{"formula": "CaNb4Pd2 intermetallic", "sg": "P1", "xc": "r²SCAN", "calculated band gap [eV]": 0.00}
{"formula": "UReO6 (uranium rhenium oxide)", "sg": "R32", "xc": "r²SCAN+rVV10", "formation energy [eV/atom]": -2.48}